Compound; Space group; Case; Method; Remark; Result
RbScO2; P63/mmc; -; r2SCAN meta-GGA; -; "volumetric mass density 4.61 g/cm^3; energy relative to competing phases -27 meV/atom; cohesive energy 5.55 eV/atom"
RbTlF2; P4/nmm, tetragonal; (110)-oriented surface; r²SCAN+rVV10; may be polar; surface energy σ 1.4 J/m^2
crystal of silicon grown at 1200 °C with boron impurities at a density of 10^18.5 cm⁻³; -; -; HSE (25% exact exchange in Si, 33% in Ge); -; EA − EV 0.0283 eV
CdInBr3; Pnma; -; HSE06 hybrid DFT; -; calculated band gap 3.0 eV
crystal of germanium grown at 900 °C with gallium impurities at a density of 10^20.37 cm⁻³; -; -; r²SCAN; -; EA − EV 0.00847 eV
RbY2F7; Cmmm, orthorhombic; -; r2SCAN meta-GGA; -; ΔHf -4.2 eV/atom
Pd8P; Cmmm, orthorhombic; (151)-oriented surface; r2SCAN meta-GGA; -; surface energy σ 1.4 J/m^2
Na3Y8Ir9; P4/mmm, tetragonal; (001)-oriented surface; r²SCAN+rVV10; -; surface energy σ 0.2 J/m^2